Simulation summary

We ran r2SCAN meta-GGA on FeCo in P4/nmm and found that its total magnetic moment per atom is 2.36 μ_B/atom. In experiments on FeCo (Pm-3m), the saturation moment per atom is 2.5 μB (0 K).
When ScTiV2B6 in Amm2 is calculated with r2SCAN meta-GGA, the total magnetic moment per atom is 0.00 μ_B/atom.
When Rb2NiCl6 in Fm-3m is calculated with r2SCAN meta-GGA, the electronic contribution to the dielectric constant from r2SCAN is 4.18.
We ran DD-r²SCANH with spin-orbit coupling on sodium yttrium oxide (NaYO2) in C2/c and found that its DD-r2SCANH minimum direct gap minus fundamental gap is 0.00 eV.
We ran r2SCAN meta-GGA on ordered Mg0.5Hg0.5SeO3 in P21/c and found that its volume is 13.8 Å³ per atom.
When V2O(PO4)2F2 in I4mm is calculated with r²SCAN+U, the calculated minimum direct band gap is 1.79 eV.
When ZrNH in F-43m is calculated with r²SCAN+rVV10, the mass per unit volume is 5.65 g cm⁻³ and the atomization energy per atom is 5.71 eV atom⁻¹.
We ran r2SCAN meta-GGA on Sr2MnRuO6 in P4/mmm and found that its calculated band gap Eg is 0.00 eV.
When Li2BaGeSe4 in I-42m is calculated with HSE06 hybrid DFT, the calculated minimum direct band gap is 2.27 eV. In experiments on it, the band gap is 2.4 eV (tetragonal).
We ran HSE06 hybrid DFT on Rb3AlSb2 in Ibam and found that its calculated band gap Eg is 1.22 eV.
When Pb2TiVO6 in Pmm2 is calculated with r²SCAN+U, the formation energy from the elements is -2.31 eV atom⁻¹.
When KRh2As2 in I4/mmm is calculated with r2SCAN meta-GGA, the mass per unit volume is 6.11 g cm⁻³, the atomization energy per atom is 4.20 eV atom⁻¹ and the DOS at the Fermi level is 0.292 per eV per atom.
We ran DFT (PBE) on CaO·H2O in Pnma and found that its E_hull (compound itself excluded from the hull) is 147 meV/atom.
When CuMgMn3Ti3O12 in P1 is calculated with r2SCAN meta-GGA, the formation energy from the elements is -2.58 eV atom⁻¹.
We ran HSE06 hybrid DFT on CsAuS2 in P4/mbm and found that its calculated band gap Eg is 2.10 eV.
When AgSiAsTe in I212121 is calculated with r²SCAN+rVV10, the total magnetic moment per atom is 0.00 μ_B/atom.